Calculated properties

1. BiS3Sc, isolated sheet: HSEsol ionization potential 7.00 eV
2. Bi2Te2Se, sheet: PBE+D3 ionization potential 5.47 eV
3. As2Se3 (arsenic triselenide), isolated sheet, uniaxial ε = -1.6% along the shortest lattice translation: GGA-PBE ionization potential 4.91 eV
4. MoS2 (molybdenum disulfide), isolated sheet, uniaxial ε = +1% along the shortest lattice translation: r²SCAN ionization potential 6.08 eV
5. InSe (indium monoselenide), isolated sheet: HSE06 ionization potential 5.85 eV
6. ordered Ga0.5Al0.5Te, isolated sheet, biaxially strained in plane by +0.8%: r²SCAN (remark: doubtful) ionization potential 5.73 eV
7. Sc2Te3 (scandium(III) telluride), isolated sheet: HSE06 ionization potential 5.61 eV
8. PbO (lead(II) oxide), isolated sheet, at the lattice parameters of SnO: HSE06 ionization potential 5.44 eV
9. ordered W0.5Mo0.5Se2, isolated sheet, uniaxial ε = +2.25% along the shortest lattice translation: GGA-PBEsol ionization potential 5.29 eV
10. MoO3 (molybdenum trioxide), isolated sheet: GGA-PBE ionization potential 8.50 eV
11. ordered ZrS0.5Se1.5, isolated sheet: LDA ionization potential 5.80 eV
12. Cl3Cr2F3, isolated sheet: r²SCAN (remark: doubtful) ionization potential 7.07 eV
13. ordered As2S1.5Se1.5, isolated sheet, biaxially strained in plane by +2%: GGA-PBE (remark: doubtful) ionization potential 5.37 eV
14. BiSbTe3, isolated sheet, biaxially strained in plane by +2.4%: PBE0@PBE (remark: doubtful) ionization potential 5.76 eV
15. SeTeZr, isolated sheet: HSE06 (remark: doubtful) ionization potential 5.96 eV
16. AsGeSe, isolated sheet, uniaxial ΔL/L_0 = -1% along the in-plane direction orthogonal to a shortest lattice vector: GGA-PBEsol ionization potential 5.69 eV
17. GeHfSiSnTe8, isolated sheet: GGA-PBE (remark: doubtful) ionization potential 4.66 eV
18. BiSbSe2Te, isolated sheet: PBE+D3 ionization potential 5.55 eV
19. WSSe, sheet, -0.75% biaxial strain in its plane: GGA-PBE (remark: doubtful) ionization potential 5.79 eV
20. SSe5Zr3, isolated sheet, at the lattice parameters of Pt3SSe5: HSE06 ionization potential 6.03 eV
21. ordered Hf0.5Zr0.5Se2, isolated sheet: r²SCAN ionization potential 5.94 eV
22. HfSe6Zr2, isolated sheet: HSE06 ionization potential 5.91 eV
23. HgZnCl4, sheet, +3% uniaxial strain in its plane, at right angles to a shortest lattice vector, other dimensions held: GGA-PBE ionization potential 7.60 eV
24. HfS2 (hafnium disulfide), isolated sheet: RPBE ionization potential 6.43 eV
25. PbS (lead sulfide), isolated sheet, at the lattice parameters of SnS: HSE06@PBE ionization potential 4.61 eV
26. HfSe2 (hafnium diselenide), isolated sheet: LDA ionization potential 5.57 eV
27. AlAs2B, isolated sheet, at the lattice parameters of AlBP2: HSE06 ionization potential 5.35 eV
28. CoCl2 (cobalt chloride), isolated sheet, uniaxial ΔL/L_0 = +2% along the in-plane direction orthogonal to a shortest lattice vector: HSEsol ionization potential 8.16 eV
29. PbSO4, sheet: GGA-PBEsol ionization potential 7.17 eV
30. GeTe (germanium telluride), isolated sheet, biaxially strained in plane by -1%: HSE03 ionization potential 3.96 eV
31. PbSSeSn, isolated sheet, biaxially strained in plane by +0.75%: GGA-PBE (remark: doubtful) ionization potential 3.87 eV
32. NiPtO4, sheet, +1% biaxial strain in its plane: GGA-PBE ionization potential 7.54 eV